Simulation summary

Calculations on Co4FeSi4Zr18 [No. 6] with DFT (PBE) yield a formation enthalpy of -0.42 eV/atom.
With DFT (PBEsol), we obtain for Ge2O6TiZr [No. 107] a formation enthalpy of -2.26 eV/atom.
Calculations on Ca2H3NO6 [No. 189] with r2SCAN meta-GGA yield a formation enthalpy of -1.69 eV/atom.
With r2SCAN+rVV10, we obtain for HfSe3TeTi [No. 11] (remark: doubtful: it includes the strain energy of another functional's geometry) a formation enthalpy of -1.25 eV/atom.
With DFT (PBEsol), we obtain for Fe2LaO6Sb [No. 155] a formation enthalpy of -1.83 eV/atom.
With DFT (PBE), we obtain for N3PSi [No. 38] (remark: doubtful) a formation enthalpy of -0.57 eV/atom.
With DFT-LDA, we obtain for BiGe2In3Se8 [No. 21] a formation enthalpy of -0.29 eV/atom.
With DFT (PBEsol), we obtain for Cu2PbZrS4 [Pm] a formation enthalpy of -0.80 eV/atom.
With DFT (PBE), we obtain for CdZnSi [P-6m2] a formation enthalpy of 0.28 eV/atom.
With PBE+D3(BJ), we obtain for V2PAsS6 [Cm] a formation enthalpy of -0.57 eV/atom.
Calculations on ordered Sr0.5Ca0.5O [No. 166] with DFT (PBE) yield a formation enthalpy of -2.97 eV/atom.
Calculations on HfSi4Ti2Zr [No. 6] with r2SCAN meta-GGA (remark: doubtful: it includes the strain energy of another functional's geometry) yield a formation enthalpy of -0.83 eV/atom.